Simulation summary

chromic arsenate (space group Imma, No. 74) / HSE06 / formation energy -1.72 eV per atom; vs lab value: CrAsO4 (phase not stated): formation enthalpy -1062.1 kJ/mol (298.15 K)
Al$_{3}$TaW$_{3}$N$_{8}$ (0001) (space group P6$_{3}$/mmc, No. 194) / r²SCAN / work function 4.20 eV